First-principles data

With r2SCAN + T-matrix and Boltzmann transport, we obtain for the N(O) defect in monoclinic HfO₂ (P2₁/c, monoclinic) (threefold-coordinated O site, charge state +4, 1 unpaired electron, N relaxed off-site into an interstitial–vacancy-like geometry, free-carrier scattering excluded, 1×10²⁰ defects/cm³, averaged over directions) (remark: this method missed its lab check on dopants that give free carriers; the defect's scattering is probably a little low; leaves out scattering by the defect's spin or reorientation; the host's anharmonic force constants fit less well than usual) a loss of lattice thermal conductivity (LTC) at room temperature of 27 % and a 1/κ_defective − 1/κ_pristine at room temperature of 28 m K/kW.
Calculations on interstitial Pt in 4H-SiC (P63mc) (4H polytype, neutral, 1e20 defects/cm³, averaged over directions) with r2SCAN + T-matrix and Boltzmann transport (remark: this method missed its lab check) yield a loss of lattice thermal conductivity (LTC) at room temperature of 78 % and a 1/κ_defective − 1/κ_pristine at room temperature of 8.2 m K/kW.
Calculations on Cu on B's site in zinc-blende BP (F-43m) (charge -2, no free-carrier scattering, 1e20 defects/cm³) with r2SCAN + T-matrix and Boltzmann transport (remark: this method missed its lab check on dopants that give free carriers) yield a loss of lattice thermal conductivity (LTC) at room temperature of 66 % and a 1/κ_defective − 1/κ_pristine at room temperature of 4.2 m K/kW.
With HSE06 (partly with r2SCAN force constants) + T-matrix and Boltzmann transport, we obtain for the Zr(In) defect in w-InN (q = +1, defect density 1×10²⁰ cm⁻³, without phonon-carrier scattering, orientational average) (remark: the same calculation in r2SCAN missed its lab check on dopants that give free carriers; the defect's scattering is probably a little low) a loss of lattice thermal conductivity (LTC) at room temperature of 31 % and a 1/κ_defective − 1/κ_pristine at room temperature of 3.3 m K/kW.